Computed values

Compound	Symmetry	Theory	Remark	Calculated band gap [eV]	experiment
KLiO2Zn	C2/m	DD-r2SCANH with spin-orbit coupling	-	5.68	-
CuO8W2Y	P2/c	HSE	-	2.45	-
B2 iron monosilicide	-	HSE	-	0.00	FeSi (P213): band gap 0.04 eV (approximate value, correlation-induced gap)
CoGe2Tm	Cmcm	r²SCAN	4f levels left out	0.00	-